Computed values

amorphous Al2O3 with 7.2 OH per nm², reaction MoCl5 → MoCl4* + Cl* at a full inhibitor layer of pivalic acid (bound by tBuCOOH + OH* → C5H9O2* + H2O; 3.6 per nm²), 1.11 nm² cell, gas at 10 Pa | transition-state theory on HSE06-D3(BJ)//r2SCAN+rVV10 (remark: not checked against measurements; from a constrained structure, not a true saddle; one patch of a glass that a learned potential made; the slab has a lower form; with estimated vibrations) | log10 of the rate constant of the reaction from the adsorbed state in s⁻¹ (400 °C) -16.4
pristine AlN (10-10) facet, surface N atom (bonded to 3 Al, and to W of the adsorbate; 0.1 Å above the adsorbate-free surface's top heavy atom) beside intact adsorbed WF6, at a coverage of 1.08/nm² | r2SCAN ΔSCF on r2SCAN+rVV10 geometries (remark: its lab check passed, but had no case like this; partly dissociated, with a bond stretched by over 18%; at best metastable, as a reacted form is lower; less sure, as electrons probably drifted into a level that the hole pulls down) | core-level N 1s binding energy (from the vacuum level of the adsorbate-free surface, calibrated to one measured line) 402.81 eV | core-level N 1s binding-energy shift (relative to the substrate's own line) 1.70 eV | final-state (screening) part of the N 1s shift (relative to the substrate's own line) -0.25 eV
surface obtained by adsorbing 2.6 HF per nm² on the bare (101) face of anatase TiO2, removal of one surface atom as H2O(g), 1.16 nm² supercell | rev-vdW-DF2//r2SCAN+rVV10 (remark: not checked against measurements; an upper bound) | removal energy (at the easiest site found, with any ligands taken from the surface) 1.11 eV
amorphous SiO2 with a surface OH density of 4.1 nm⁻², C atom (in a molecule with no bond to the surface; bonded to 3 H and C) of intact adsorbed butanal, at a coverage of 0.69/nm² | r2SCAN on r2SCAN+rVV10 geometries (remark: one small patch, and a learned potential made the glass; the surface is metastable, as it has a lower form; at best metastable, as a reacted form is lower) | Bader charge of C (ground state) -0.01 e | Bader charge of C (with the core hole, counting its charge) -1.11 e | adsorbate's gain of Bader electrons with the core hole (which overstates the charge transfer) 0.06
aqueous equilibrium [Hf(H2O)8]⁴⁺ ⇌ [Hf(OH)(H2O)7]³⁺ + H⁺ | ωB97M-V/SMD//B3LYP-D4 with 12 explicit outer waters plus a DLPNO-CCSD(T) correction found without them (remark: the same calculation in ωB97M-V/SMD missed its lab check; the method's mean absolute error on like measurements is 1.9 log units) | pKa at 25 °C 0.1
amorphous In-Ga-Zn oxide (In:Ga:Zn = 1:3:6), O atom (bonded to 4 Zn; 3.30 Å from the defect) at an O vacancy (charge +2; the missing O was bonded to 1 Ga and 3 Zn; nearest metals Ga at 2.1 Å, Zn at 2.4 Å, Zn at 2.4 Å, Zn at 2.6 Å and Zn at 2.9 Å) | r²SCAN (remark: not checked against measurements; a learned potential made the glass; includes a lasting rearrangement of the glass; without the cell's charged background, about 0.2 eV higher per unit of positive charge; with the core hole its sign may differ) | initial-state O 1s binding-energy shift (relative to its element's mean in the defect-free film) 0.37 eV | initial-state O 1s binding-energy shift (relative to the same atom without the defect) 0.62 eV
a regular Si-Si bond near the interface of SiO2 on Si(001) (model 3), 1.6 Å into the Si from interface 1 | TASK (remark: one site in one model; one charge is only metastable; the same calculation in HSE06 missed its lab check) | transition level above valence band of Si (+2/+1) -0.56 eV | transition level above valence band of Si (+2/0) -1.08 eV | transition level above valence band of Si (+1/0) -1.60 eV
bare Mo(110), inhibitor layer of hexanethiol (bound by HexSH → C6H13* + S* + ½ H2), 1.54 nm² cell | r2SCAN+rVV10 (remark: this method missed its lab check on layers' densities and losses; the first product reacted further; this form may be reached only by further steps) | reaction energy per added molecule (from 0 to 0.7 per nm²) -4.90 eV | reaction energy per added molecule (from 0.7 to 1.3 per nm²) -4.98 eV | reaction energy per added molecule (from 1.3 to 2 per nm²) -4.30 eV | reaction energy per added molecule (from 2 to 2.6 per nm²) -3.93 eV | reaction energy per added molecule (from 2.6 to 3.3 per nm²) -2.97 eV
the gas-phase dissociative electron attachment e⁻ + GeF3(OH) → GeF3⁻ + OH | r2SCAN-D4//ωB97X-D3(BJ) (remark: not checked against measurements) | thermochemical threshold energy at 0 K 0.60 eV
4H-SiC, Au substitutional on Si (Au_Si), hexagonal Si site, spin moment 2 μB in charge state +1 and 3 μB in charge state 0 | HSE06 (remark: from an extrapolated curve; such barriers missed their lab check, and real ones can be far lower) | classical capture barrier from the configuration-coordinate curves (hole capture at charge 0) 0.08 eV
HfO2(-111) (monoclinic, fluorinated, F coverage 18.3 nm⁻²), C atom (bonded to O and Mo; one of 6 alike) of intact adsorbed Mo(CO)6, at a coverage of 0.76/nm² | PBEsol ΔSCF on r2SCAN+rVV10 geometries (remark: not checked against measurements; the surface is metastable, as it has a lower form; a bond of the surface opens) | core-level C 1s binding-energy shift (relative to C bonded to O and Mo in gaseous hexacarbonylmolybdenum) -0.17 eV
Si, Au–C defect pair (Au_Si–C_Si), charge 0, Cs but nearly C3v symmetry, local vibrational mode: the 2nd highest of 2 | r²SCAN | share of the mode's kinetic energy (on the defect's C) 0.78 | share of the mode's kinetic energy (on a Si 1.94 Å from the defect's C, the higher in share of 2 such) 0.10 | share of the mode's kinetic energy (on a Si 1.94 Å from the defect's C, the lower in share of 2 such) 0.09 | angle of the motion from a ⟨110⟩ direction (for the defect's C) 2 degrees
a-In2O3, 11 O atoms (those within 4 Å of the defect) at an O vacancy (charge 0; the missing O was bonded to 3 In; nearest metals In at 1.5 Å, In at 2.0 Å, In at 2.3 Å, In at 3.4 Å and In at 3.6 Å) | r²SCAN (remark: not checked against measurements; a learned potential made the glass; it may ionize in a larger cell) | mean initial-state O 1s binding-energy shift (relative to the same atoms without the defect) 0.05 eV
reaction Al(Me-amd)(CH3)* → Al(Me-amd)* + CH3* on Al-terminated θ-CuAl2(001), Me-amd: N,N'-dimethylacetamidinate | harmonic transition-state theory on optB88-vdW//rev-vdW-DF2 (remark: the same calculation in rev-vdW-DF2 missed its lab check on barriers; the barrier may be too low, as DFT didn't follow the whole path) | log10 of the forward rate constant in s⁻¹ (200 °C) 1.3 | log10 of the forward rate constant in s⁻¹ (300 °C) 3.8 | log10 of the forward rate constant in s⁻¹ (400 °C) 5.6 | log10 of the backward rate constant in s⁻¹ (300 °C, per site at unit coverages) 6.6
gas-phase dissociation SiMe2(iBu)⁺ → SiMe(iBu)⁺ + CH3 | ωB97M-V//ωB97X-D3(BJ) (remark: not checked against measurements) | dissociation energy at 0 K 4.21 eV
L12 Al3Sc, Ge substitutional on Sc (Ge_Sc) | PBEsol (remark: not checked against measurements) | relaxation volume 2.6 Å³ | slope of the formation energy with tensile biaxial strain in the (001) plane -23 meV/% | slope of the formation energy with tensile strain under uniaxial stress along [100] -10 meV/%